First-principles data

1. CuIn (P63/mmc): r2SCAN ΔEf 0.01 eV atom⁻¹
2. V3Mn6Zn2Cd (Cmmm): r²SCAN+rVV10 (remark: doubtful: it includes the strain energy of another functional's geometry) ΔEf -0.18 eV atom⁻¹
3. Ga3AlSb2PN (Pm, monoclinic): BEEF-vdW ΔEf -0.16 eV atom⁻¹
4. InSb3STe2Se3 (Cm): r²SCAN-L (remark: doubtful: it includes the strain energy of another functional's geometry) ΔEf -0.30 eV atom⁻¹
5. SnGeSe3 (R-3, rhombohedral): vdW-DF3-opt1 ΔEf -0.19 eV atom⁻¹
6. Na5PS (P4/mmm, tetragonal): SOGGA ΔEf -0.55 eV atom⁻¹
7. Ba2Mg3Ag (R-3m): rev-vdW-DF2 ΔEf -0.15 eV atom⁻¹
8. V4WRu (P4/mmm): OFR2 (remark: doubtful: it includes the strain energy of another functional's geometry) ΔEf -0.23 eV atom⁻¹
9. CaCuP (P6_3/mmc, hexagonal): MACE-MPA-0 (machine-learned potential) ΔEf -0.88 eV atom⁻¹
10. Ba2SrNSb (P4/mmm, tetragonal): LDA ΔEf -1.17 eV atom⁻¹
11. AlNbPt2 (P4/mmm, tetragonal): HSE06 ΔEf -0.97 eV atom⁻¹
12. Ba2Sb2O7 (Imma, orthorhombic): LDA (remark: doubtful: it includes the strain energy of another functional's geometry) ΔEf -2.45 eV atom⁻¹
13. Ca4AsSbO (I4mm, tetragonal): PBEsol ΔEf -1.72 eV atom⁻¹
14. BaLaTe2 (R-3m, rhombohedral): MACE-MPA-0 (machine-learned potential) ΔEf -1.69 eV atom⁻¹
15. InAl3P3N (P3m1, trigonal): r²SCAN+D3(BJ) ΔEf -0.55 eV atom⁻¹
16. NiAl4Sn (P4/mmm, tetragonal): PET-OMat-S (machine-learned potential) ΔEf -0.17 eV atom⁻¹
17. Hf2TaMo3 (Cmm2, orthorhombic): LDA (remark: doubtful: it includes the strain energy of another functional's geometry) ΔEf 0.06 eV atom⁻¹
18. SrLaPd2 (P4/mmm, tetragonal): PET-MAD-S 1.6 (machine-learned potential) ΔEf -0.74 eV atom⁻¹
19. CsRbAg2Se2 (P4mm, tetragonal): PET-MAD-S 1.6 (machine-learned potential) ΔEf -0.78 eV atom⁻¹
20. La2OTe2 (Ibam): r²SCAN+D3(BJ) (remark: doubtful: it includes the strain energy of another functional's geometry) ΔEf -2.57 eV atom⁻¹
21. Cd5SnS4Se2 (P-3m1, trigonal): PET-OMAD-S (machine-learned potential) ΔEf -0.50 eV atom⁻¹
22. Sn4S2TeSe (Pm): rVV10 ΔEf -0.47 eV atom⁻¹
23. Ag2SiS3 (Cc, monoclinic): HSE06 ΔEf -0.47 eV atom⁻¹
24. ScAgCuIn (F-43m): HSE06 ΔEf -0.35 eV atom⁻¹
25. MgZn3Cl8 (C2): WC (remark: doubtful: it includes the strain energy of another functional's geometry) ΔEf -1.33 eV atom⁻¹
26. Co5IrNi2Si4 (I-42m, tetragonal): r2SCAN ΔEf -0.21 eV atom⁻¹
27. TaAu2Cu (P4/mmm, tetragonal): AM05 ΔEf -0.08 eV atom⁻¹
28. InB5P4As2 (P3m1, trigonal): PET-OMat-S (machine-learned potential) ΔEf -0.18 eV atom⁻¹
29. RbNaZrF6 (P312, trigonal): PBEsol ΔEf -3.39 eV atom⁻¹
30. Cu2ZnI4 (I-42m, tetragonal): MS2 (remark: doubtful: it includes the strain energy of another functional's geometry) ΔEf -0.36 eV atom⁻¹
31. V6RhNi (Pm-3, cubic): HSE06 ΔEf -0.28 eV atom⁻¹
32. Nb7Ir (I4/mmm, tetragonal): HSE06 ΔEf -0.28 eV atom⁻¹